First-principles data

* WV4Ta in F-43m: PBEsol+SOC superconducting critical temperature Tc at μ* = 0.10 0.00 K, superconducting critical temperature Tc at μ* = 0.16 0.00 K